Calculated properties

Formula & Case & Theory & Remark & Vacuum-referenced highest occupied eigenvalue of the slab prior to the step [eV] & Position of the slab's lowest empty level prior to reaction, with the vacuum level set to zero [eV] \\
\hline
dimerized Ge(100)-(2×1) with one terminal Ge-H bond per dimer atom & etch step (*Ge)2(*GeH)Ge(OH) + H2O(g) + NH3(g) → (*Ge)2Ge(OH)2 + *GeH2 + NH3(g) (H2O breaking the Ge-Ge dimer bond, with NH3 as the proton's relay), 1.28 nm² slab model & r2SCAN+rVV10 & its k-points omit Γ, so the gap may be too wide & -4.93 & -3.54 \\